First-principles data

BaLuCuTe₃ (space group Cmcm) by HSE06 hybrid DFT -> calculated band gap Eg 1.1 eV